compound  system  theory  remark  result
near-interface O vacancy in a-Al2O3/β-Ga2O3(-201)  1.1 Å into the β-Ga2O3 from interface 1, total charge +2, reaction: H in the O vacancy + H on a nearby anion → the vacancy + H2  HISS  one path at one site in one model; the reactants have a lower arrangement; not checked against measurements  ΔE‡ (forward) 0.53 eV; reaction energy 0.25 eV
an N vacancy near the interface of SiO2 on GaN(1-100)  3.3 Å into the GaN from interface 1, total charge +2, reaction: H in the N vacancy → the vacancy + H on a nearby anion  r2SCAN meta-GGA  one path at one site in one model; not checked against measurements  ΔE‡ (forward) 1.99 eV; Ea,rev 1.11 eV; reaction energy 0.88 eV
dangling bond on an N atom bonded to three Ga, near Si3N4/polar-GaN interfaces  0.8 Å into the GaN from interface 2, the N face, (000-1), of GaN against Si3N4, total charge 0, reaction: N-H + H′2 → N-H′ + HH′  r2SCAN meta-GGA  one path at one site in one model; more than one step, with one saddle converged; not checked against measurements  ΔE‡ (forward) 1.76 eV; Ea,rev 1.76 eV
a Si dangling bond (backed by two Si and one Ge) near the interface of nitrided SiO2 on Si0.75Ge0.25(110) strained to Si  0.6 Å into the Si0.75Ge0.25 from interface 1, total charge 0, reaction: Si• + H2 → Si-H + H  r2SCAN+rVV10  one path at one site in one model; the released atom ends up bonded, not free; the same calculation in HSE06 missed its lab check  ΔE‡ (forward) 0.97 eV; Ea,rev 0.67 eV; reaction energy 0.29 eV
near-interface regular oxygen atom, a-SiO2 on a-InGaZnO4  1.3 Å into the amorphous InGaZnO4 from interface 1, total charge +1, reaction: O-H → H on another O, sought towards the channel's middle  HSE06 hybrid DFT  one path at one site in one model; may include a change elsewhere in the stack; not checked against measurements  ΔE‡ (forward) 0.80 eV; Ea,rev 0.59 eV; reaction energy 0.20 eV
a C dangling bond (backed by three Si) near the interface of SiO2 on the polar faces of 4H-SiC  0.8 Å into the 4H-SiC from interface 2, the C face, (000-1), of 4H-SiC against SiO2, total charge 0, reaction: C• + H2O → C-OH + H  RPBE  one path at one site in one model; the released atom ends up bonded, not free; an end point may not be fully relaxed; the path dips below its start; not checked against measurements  ΔE‡ (forward) 3.01 eV; reaction energy 2.19 eV
near-interface arsenic dangling bond (backed by two gallium atoms and one aluminum atom) in a stack of Al2O3 on arsenic-terminated GaAs(001)  1.0 Å into the GaAs from interface 2, the lower As-terminated (001) face of GaAs against Al2O3, total charge +1, reaction: As-H + H on an anion → bare As + H2  r2SCAN meta-GGA  one path at one site in one model; the bonds that change differ from those named; an end point may not be fully relaxed; more than one step, with one saddle converged; the path dips below its start; the reactants have a lower arrangement; a lower spin state wasn't relaxed; not checked against measurements  ΔE‡ (forward) 0.17 eV
near-interface regular oxygen atom, a-HfO2 on a-InGa3Zn2O8  3.0 Å into the amorphous HfO2 from interface 2, total charge +1, reaction: O-H → H on another O, sought towards the channel's middle  HSE06 hybrid DFT  one path at one site in one model; not checked against measurements  ΔE‡ (forward) 1.40 eV; Ea,rev 1.28 eV; reaction energy 0.12 eV
a regular Hf-O bond near the interface of amorphous HfO2 on amorphous SiO2  2.1 Å into the amorphous HfO2 from interface 1, total charge 0, reaction: Hf-O + H2 → Hf-H + H-O  RPBE  one path at one site in one model; not checked against measurements  ΔE‡ (forward) 1.84 eV; Ea,rev 0.29 eV; reaction energy 1.55 eV
a Si dangling bond (backed by three C) near the interface of Al2O3 on 4H-SiC(0001)  0.9 Å into the 4H-SiC from interface 1, the Si face, (0001), of 4H-SiC against Al2O3, total charge +1, reaction: Si-H + H on an anion → bare Si + H2  HSE06 hybrid DFT  one path at one site in one model; the H2 is bound to the site; a doubtful saddle; no saddle lies above both ends; this method missed its lab check  ΔE‡ (forward) 1.27 eV
a Si dangling bond (backed by three Si) near the interface of Al2O3 on Si(001)  0.9 Å into the Si from interface 1, the upper (001) face of Si against Al2O3, total charge 0, reaction: Si• + HF → Si-F + H  r2SCAN meta-GGA  one path at one site in one model; the start was held apart, and is no minimum; the released atom ends up bonded, not free; more than one step, with one saddle converged; the path dips below its start; not checked against measurements  ΔE‡ (forward) 0.50 eV
a regular Hf-O bond near the interface of HfO2/nitrided SiO2 on Si(001)  1.1 Å into the amorphous SiO2 from interface 2, the first interface of SiO2 with HfO2, total charge 0, reaction: Hf-O + H2O → Hf-OH + H-O  r2SCAN meta-GGA  one path at one site in one model; no saddle lies above both ends; not checked against measurements  ΔE‡ (forward) 2.12 eV
O vacancy in the vicinity of the a-InGaZn4O7/a-Al2O3 interface  0.4 Å into the amorphous Al2O3 from interface 2, total charge +1, reaction: H in the O vacancy → the vacancy + H on a nearby anion  HISS  one path at one site in one model; not checked against measurements  ΔE‡ (forward) 1.41 eV; Ea,rev 0.79 eV; reaction energy 0.62 eV
SiO2/Si(001) interface  Si dangling bond (backed by three Si, a model of the Pb1 centre) near the interface, 0.6 Å into the Si from interface 2, total charge 0, reaction: Si-H + H2O → Si-OH + H2  r2SCAN+rVV10  one path at one site in one model; not checked against measurements  ΔE‡ (forward) 1.50 eV
regular Ga-O bond near the interface of Al2O3 on GaN(0001)  0.1 Å into the amorphous Al2O3 from interface 1, the Ga face, (0001), of GaN against Al2O3, total charge 0, reaction: Ga-O + H2 → Ga-H + H-O  HSE06 hybrid DFT  one path at one site in one model; not checked against measurements  ΔE‡ (forward) 0.83 eV; Ea,rev 0.35 eV; reaction energy 0.48 eV
Ge DB with Ge_2O backbonding near the HfO2/Ge(001) interface  0.4 Å into the Ge from interface 2, the lower (001) face of Ge against HfO2, total charge 0, reaction: Ge• + H2 → Ge-H + H  HSE06 hybrid DFT  one path at one site in one model; the released atom ends up bonded, not free; the start is hardly a minimum; not checked against measurements  ΔE‡ (forward) 0.02 eV
Ge dangling bond back-bonded to three Ge atoms near the SiO2/Ge(001) interface  1.1 Å into the Ge from interface 2, total charge 0, reaction: Ge• + H2 → Ge-H + H  RPBE  one path at one site in one model; a doubtful saddle; no saddle lies above both ends; not checked against measurements  ΔE‡ (forward) 1.81 eV
O vacancy in the vicinity of the a-SiO2/a-Hf0.5Zr0.5O2 interface  1.2 Å into the amorphous Hf0.5Zr0.5O2 from interface 1, total charge +1, reaction: H in the O vacancy → the vacancy + H on a nearby anion  HSE06 hybrid DFT  one path at one site in one model; not checked against measurements  ΔE‡ (forward) 2.91 eV; Ea,rev 0.53 eV; reaction energy 2.38 eV
unsaturated Si bond (backing atoms Ge, Ge, O) in the vicinity of the boundary between HfO2/SiO2 and Si0.75Ge0.25(001) constrained to the Si in-plane lattice parameter  0.4 Å into the Si0.75Ge0.25 from interface 4, the lower (001) face of Si0.75Ge0.25 against SiO2, total charge 0, reaction: Si-H + H2O → Si-OH + H2  HSE06 hybrid DFT  one path at one site in one model; the molecule starts bonded to another atom; more than one step, with one saddle converged; not checked against measurements  ΔE‡ (forward) 2.43 eV
Si dangling bond back-bonded to three Si atoms near the Si2N2O/Si(001) interface  1.0 Å into the Si from interface 2, total charge 0, reaction: Si• + HF → Si-F + H  r2SCAN+rVV10  one path at one site in one model; a route with other bond changes is lower; the released atom ends up bonded, not free; not checked against measurements  ΔE‡ (forward) 1.05 eV; Ea,rev 1.63 eV
oxygen vacancy (V_O) in the vicinity of the GeO2/Ge(001) interface  0.6 Å into the amorphous GeO2 from interface 1, total charge 0, reaction: Ge-Ge + HF → Ge-F + H-Ge  r2SCAN+rVV10  one path at one site in one model; the bonds that change differ from those named; may include a change elsewhere in the stack; not checked against measurements  ΔE‡ (forward) 0.96 eV
O vacancy in the vicinity of the a-InGa3Zn2O8/a-Al2O3 interface  1.2 Å into the amorphous Al2O3 from interface 1, total charge 0, reaction: the O vacancy + H2 → 2 H on its cations  HISS  one path at one site in one model; not checked against measurements  ΔE‡ (forward) 0.53 eV
a Ga dangling bond (backed by three N) near the interface of Al2SiO5 on GaN(0001)  0.9 Å into the GaN from interface 1, the Ga face, (0001), of GaN against Al2SiO5, total charge 0, reaction: Ga• + H2 → Ga-H + H  HISS  one path at one site in one model; the released atom ends up bonded, not free; not checked against measurements  ΔE‡ (forward) 0.61 eV
Si dangling bond back-bonded to three Si atoms near the HfO2/Si(001) interface  0.7 Å into the Si from interface 2, the lower (001) face of Si against HfO2, total charge +1, reaction: Si-H + H in a bond of the channel → bare Si + H2  HISS  one path at one site in one model; the same calculation in HSE06 missed its lab check  ΔE‡ (forward) 1.05 eV; Ea,rev 0.48 eV; reaction energy 0.57 eV